We ran DD-r2SCAN on a substitutional niobium impurity in diamond-cubic germanium (space group Fd$\bar{3}$m, #227) (overall spin moment 1 μB when the defect charge is 0, 2 μB when it is -1) (remark: such values missed their lab check) and found that its relaxation energy in charge state 0, from the equilibrium geometry of charge state -1 is 0.03 eV, its Huang–Rhys factor for lattice relaxation after the charge-state change -1 → 0, evaluated in charge state 0 is 1.9, its effective phonon frequency ħΩ for charge state 0 in the 0/-1 configuration coordinate diagram is 16 meV, its relaxation energy in charge state -1, from the equilibrium geometry of charge state 0 is 0.03 eV, its Huang–Rhys factor for lattice relaxation after the charge-state change 0 → -1, evaluated in charge state -1 is 1.9 and its effective phonon frequency ħΩ for charge state -1 in the 0/-1 configuration coordinate diagram is 16 meV.
When CH$_{3}$ on Br/Mo(110) at an Br precoverage of 6.2 atoms/nm² (supercell area of 1.12 nm²) is calculated with optB88-vdW//rev-vdW-DF2 (remark: the same calculation in rev-vdW-DF2 missed its lab check on clean surfaces), the adsorption energy E$_{ads}$ (negative = bound) is -2.23 eV and the ΔΔE_ads vs. clean surface (positive = weaker binding) is 0.35 eV.